Simulation summary

With HSE06, we obtain for the H-O pair (Hᵢ–Oᵢ) in monoclinic ZrO₂ a total magnetisation (charge state +3) of 0 μ_B.